First-principles data

Calculations on Sc₂SiTe in R-3m with r²SCAN+rVV10 yield a bulk modulus of 74 GPa. With r2SCAN meta-GGA, we obtain for SrMgAg2 in P63/mmc a bulk modulus of 35 GPa.